Simulation summary

r2SCAN run on C14 MgZn2(10-10) surface, half a layer of Zn termination above 2 Zn and Mg2Zn finished: work function = 4.25 eV
r2SCAN run on CuFeGe2Mn(001) surface [Pmma], half a layer of Cu termination above Fe finished: work function = 4.64 eV
r2SCAN run on o-MAX AlC2Mo2Ti(10-11) surface, Mo termination above C, Al (out of AlC), Mo, Ti, Mo, C (out of AlC) and C finished: work function = 3.79 eV
r2SCAN run on LaCr4Al8 [I4/mmm], (110) surface, ending in half a plane of LaCr2 over 2 Al finished: work function = 3.33 eV
r2SCAN run on Ge3Ir4Si(100) surface [Pm], half a layer of Ge termination above Ge, 2 Ir and Si finished: work function = 4.57 eV
r2SCAN run on BHf3N2(001) surface [Immm], HfN termination above HfB finished: work function = 2.62 eV
r2SCAN run on Magnéli phase O11V6(102) surface, half a layer of O termination above half a layer of O and 2 O finished: work function = 4.96 eV
r2SCAN run on perovskite-type BRh3Y(111) surface [Pm-3m], YRh3 termination above B finished: work function = 4.30 eV
r2SCAN run on BaNiSn3 [I4mm], (001) surface, ending in half a plane of Ba over Ni finished: work function = 1.54 eV
r2SCAN run on YScAu6 [Pmm2], (001) surface, ending in 2 Au over Au finished: work function = 4.45 eV
r2SCAN run on W17O47 [P2/m], (100) surface, ending in O over O, W and O finished: work function = 6.09 eV
r2SCAN run on Li2O3Ta(105) surface [Immm], Li termination above O finished: work function = 1.70 eV